Calculated properties

Within vdW-DF-cx, ordered Ir2NiAl0.5In2.5 (I4/mmm) is found to have a DOS near EF (about ±0.4 eV) of 0.356 states/eV per atom.
Fe3GaZn2 (P6/mmm) was studied in hybrid DFT (HSE06) (remark: not the ground state), where its DOS near EF (about ±0.4 eV) equals 0.409 states/eV per atom and its largest local spin magnetic moment μ_spin equals 2.931 Bohr magnetons.
Within hybrid DFT (HSE06), Zr6Ti4CuAg (I4/mmm) is found to have a DOS near EF (about ±0.4 eV) of 0.823 states/eV per atom.
Within DFT (LDA), Ga6N2P3As (P3m1) (+3% biaxial strain in the (0001) plane) is found to have a DOS near EF (about ±0.4 eV) of 0.062 states/eV per atom, a strain-induced change in total energy of 19.18 meV per atom and an average of the two in-plane principal stresses (tension taken as positive) of 5.709 GPa.
Ag3Tl3TeSe5 (Cm) was studied in hybrid DFT (HSE06), where its DOS near EF (about ±0.4 eV) equals 0.433 states/eV per atom.
Ta2NbRu6Pt3 (C2/m) (at 8 GPa) was studied in WC, where its DOS near EF (about ±0.4 eV) equals 0.715 states/eV per atom.
ZnTa3B8 (P6/mmm) (on the lattice of MgTa3B8) was studied in DFT-PBEsol, where its DOS near EF (about ±0.4 eV) equals 0.230 states/eV per atom.
Within DFT (LDA), ZrNi2Cu3 (Cmmm) is found to have a DOS near EF (about ±0.4 eV) of 0.623 states/eV per atom.
Zr4CO3 (Pm-3m) was studied in HISS+SOC, where its DOS near EF (about ±0.4 eV) equals 0.329 states/eV per atom and its frequency of the highest optical mode at Γ in the computed cell equals 575.7 cm-1.
Within r2SCAN+SOC, TiMoN2 (P-6) is found to have a DOS near EF (about ±0.4 eV) of 0.181 states/eV per atom.
Within hybrid DFT (HSE06), Ca4AgAu3P4 (Imm2) is found to have a DOS near EF (about ±0.4 eV) of 0.052 states/eV per atom and a formation energy referenced to the P63/mmc phases of CaAuP and CaAgP of 2.692 meV per atom.
Within DFT (r2SCAN), HfTa2C2 (C2/m) is found to have a DOS near EF (about ±0.4 eV) of 0.295 states/eV per atom and a frequency of the highest optical mode at Γ in the computed cell of 714.5 cm-1.
Zr2CrN (P-3m1) was studied in DFT (LDA), where its DOS near EF (about ±0.4 eV) equals 0.766 states/eV per atom and its largest local spin magnetic moment μ_spin equals 2.014 Bohr magnetons.
Ta2VFeCo2 (C2/m) was studied in r2SCAN-L, where its DOS near EF (about ±0.4 eV) equals 1.140 states/eV per atom.
Within DFT-PBEsol, Y6Zn3AlGa2 (Immm) (+1.2% uniaxial strain along [001]) is found to have a DOS near EF (about ±0.4 eV) of 0.644 states/eV per atom, a strain-induced change in total energy of 1.059 meV per atom and an axial stress under uniaxial loading (tensile positive) of 1.304 GPa.
LaIr (C2/m) was studied in HSE12, where its DOS near EF (about ±0.4 eV) equals 0.521 states/eV per atom.
Within SG4, Sr4Ir2Pt2C3N (Fmmm) is found to have a DOS near EF (about ±0.4 eV) of 0.370 states/eV per atom.
Ti6Au4InPb (I4/mmm) was studied in DFT (r2SCAN) (remark: doubtful: the cells may be in different spin or electronic states, so their differences needn't come from the stated change), where its DOS near EF (about ±0.4 eV) equals 1.052 states/eV per atom, its frequency of the highest optical mode at Γ in the computed cell equals 249.8 cm-1 and its formation energy referenced to the P4/mmm phases of Ti3Au2In and Ti3Au2Pb equals 32.91 meV per atom.
Within hybrid DFT (HSE06), TaVCu6Zn4 (I4/mmm) (+3.6% shear strain between [110] and [001]) is found to have a DOS near EF (about ±0.4 eV) of 0.354 states/eV per atom, a strain-induced change in total energy of 5.323 meV per atom and a τ of 3.559 GPa.
TaWB2 (C2) was studied in rev-vdW-DF2, where its DOS near EF (about ±0.4 eV) equals 0.332 states/eV per atom.
Sr2WAlO6 (Fm-3m) was studied in DFT (LDA), where its DOS near EF (about ±0.4 eV) equals 0.384 states/eV per atom and its frequency of the highest optical mode at Γ in the computed cell equals 884.1 cm-1.
Ir8CoRu (P4/m) was studied in DFT (LDA), where its DOS near EF (about ±0.4 eV) equals 1.048 states/eV per atom.
Zr4CuPd3Al4 (P2/m) was studied in DFT-PBEsol, where its DOS near EF (about ±0.4 eV) equals 0.919 states/eV per atom, its spin polarization around the Fermi energy equals 4.09 %, its Hill-averaged shear modulus GH equals 73.61 GPa, its polycrystalline Young's modulus (Hill) equals 188.7 GPa, its frequency of the highest optical mode at Γ in the computed cell equals 438.2 cm-1 and its largest local spin magnetic moment μ_spin equals 0.278 Bohr magnetons.
Within r2SCAN+SOC, Ba2Mg2Al (C2/m) is found to have a DOS near EF (about ±0.4 eV) of 0.707 states/eV per atom.